crystal; symmetry; theory; In3AlSb4–In3AlAs4 mixing energy (Amm2 endmembers as reference) [meV/atom]
orthorhombic In3AlSbAs3; No. 38; r2SCAN; 9.916